Simulation summary

At the DFT (r2SCAN) level, a (100) slab of Heusler NbNi2Sn (terminated by a half-occupied layer of Ni over NbSn) shows a vacuum work function of 4.67 eV. At the DFT (r2SCAN) level, a (100) slab of orthorhombic PRuZr (terminated by Zr over Ru) shows a vacuum work function of 2.82 eV. At the DFT (r2SCAN) level, a (010) slab of Cu3Sn (Cmcm, #63) (terminated by Sn over Cu, 2 Cu, 2 Cu, Cu, Sn, Sn and Cu) shows a vacuum work function of 4.58 eV. At the DFT (r2SCAN) level, a (001) slab of Ca2SiZn3 (Fmmm, #69) (terminated by a half-occupied layer of Ca over 2 Zn) shows a vacuum work function of 3.03 eV. At the DFT (r2SCAN) level, a (101) slab of PRu2SiSr (I4mm, #107) (terminated by a half-occupied layer of Sr over Ru and Si) shows a vacuum work function of 2.96 eV. According to DFT (r2SCAN), the (210) surface of Mg2TiRh5B2 (P4/mbm) (ending in Rh2B2 over Rh) has a vacuum work function of 4.79 eV. At the DFT (r2SCAN) level, a (110) slab of L12 Fe3Ga (terminated by 2 Fe over FeGa) shows a vacuum work function of 3.86 eV. At the DFT (r2SCAN) level, a (001) slab of Ge5N2Sr6 (Pmmn, #59) (terminated by 2 Sr over Ge) shows a vacuum work function of 1.78 eV. According to DFT (r2SCAN), a (101) slab of tetragonal BFe3 (I-4, #82) (terminated by a half-occupied layer of Fe over FeB) has a vacuum work function of 4.39 eV. According to DFT (r2SCAN), a (100) slab of Cu4NiSc5 (P4/mmm, #123) (terminated by NiCu4 over 5 Sc) has a vacuum work function of 4.24 eV. At the DFT (r2SCAN) level, a (10-11) slab of OSc2Zr (P63/mmc, #194) (terminated by a half-occupied layer of O over Zr) shows a vacuum work function of 3.46 eV. According to DFT (r2SCAN), a (101) slab of SiTi2 (I4/mcm, #140) (terminated by Ti over Si) has a vacuum work function of 3.57 eV. At the DFT (r2SCAN) level, a (311) slab of Cr4CuMnSe8 (F-43m, #216) (terminated by 2 Se (out of 3 Se) over Se) shows a vacuum work function of 5.54 eV. At the DFT (r2SCAN) level, a (110) slab of Al7Fe2LaMg (Pbam, #55) (terminated by Al over MgFeAl) shows a vacuum work function of 3.71 eV. According to DFT (r2SCAN), a (0001) slab of Se3Ti2 (R-3, #148) (terminated by 3 Se over 3 Ti) has a vacuum work function of 5.31 eV. At the DFT (r2SCAN) level, a (100) slab of half-Heusler PtSbY (terminated by YSb over Pt) shows a vacuum work function of 3.02 eV. At the DFT (r2SCAN) level, the (130) surface of Sc6AsS4 (Cmcm) (ending in half a plane of ScAs over Sc) shows a vacuum work function of 3.00 eV. At the DFT (r2SCAN) level, the (110) surface of YRh3C (Pm-3m) (ending in half a plane of Rh over YRhC) shows a vacuum work function of 3.77 eV. According to DFT (r2SCAN), the (20-1) surface of La3Ni2In3 (C2/m) (ending in In over La) has a vacuum work function of 3.15 eV. According to DFT (r2SCAN), the (111) surface of L12 Ni3Pd (Pm-3m) (ending in Ni3Pd over Ni3Pd) has a vacuum work function of 4.73 eV. At the DFT (r2SCAN) level, the (001) surface of Ti3Ni4P4 (Pm) (ending in P over Ni, Ni, P and Ti) shows a vacuum work function of 5.28 eV. According to DFT (r2SCAN), the (001) surface of Zr8N5 (P-4m2) (ending in Zr over N) has a vacuum work function of 3.08 eV. According to DFT (r2SCAN), a (111) slab of CsCl-type MnV (terminated by V over Mn) has a vacuum work function of 3.42 eV. According to DFT (r2SCAN), a (100) slab of BSc3Sn (Pm-3m, #221) (terminated by ScSn over Sc2B) has a vacuum work function of 3.78 eV.